Q: What does r²SCAN give for a-Mo2C (nonmagnetic calculation) (remark: a learned potential made the glass)?
A: The average Bader charge on C atoms is -1.48 e and the average Bader charge on Mo atoms is 0.74 e.

Q: What does r²SCAN give for amorphous Ta50C25N25 (without spin) (remark: a learned potential made the glass)?
A: The average Bader charge on C atoms is -1.75 e, the average Bader charge on N atoms is -1.70 e and the average Bader charge on Ta atoms is 1.73 e.

Q: What does r2SCAN+rVV10 give for polar orthorhombic (Pca21) Hf0.5Zr0.5O2 with C on 6.25% of the cation sites (stress-free, one quasi-random Hf15Zr15C2O64 cell)?
A: The Bader charge of C (average) is 2.36 e, the Bader charge of Hf (average) is 2.73 e, the Bader charge of Zr (average) is 2.68 e and the Bader charge of O (average) is -1.34 e.

Q: What does r2SCAN+rVV10 give for carbon-doped ZrO2, monoclinic P21/c polymorph, 12.5% cation-site doping (zero stress, one Zr28C4O64 special quasirandom structure (SQS))?
A: The Bader charge of C (average) is 2.39 e, the Bader charge of Zr (average) is 2.67 e and the Bader charge of O (average) is -1.32 e.